DFT results

Task: estimate the DFT-r2SCAN result for Zr6Hg2O in Fm-3m, no. 225 (remark: the crystal is unstable).
Answer: exothermicity of the reaction with Mg(s) 1.13 eV per Mg atom

Q: What does vdW-DF-cx give for YMg2N2 in P-3m1?
A: The exothermicity of the reaction with Mg(s) is 0.00 eV per Mg atom.

Task: estimate the DFT-r2SCAN result for Ti2AlN in R-3m, no. 166.
Answer: exothermicity of the reaction with Mg(s) 0.00 eV per Mg atom and first-step mass gain due to Mg uptake 0.0 %

Task: estimate the r2SCAN+rVV10 result for Y3Ga2Te2 in P-6m2, no. 187 (remark: the crystal is unstable).
Answer: exothermicity of the reaction with Mg(s) 0.05 eV per Mg atom

Task: estimate the r2SCAN+rVV10 result for Y3Si2Te2 in P-6m2, no. 187 (remark: the crystal is unstable).
Answer: exothermicity of the reaction with Mg(s) 0.92 eV per Mg atom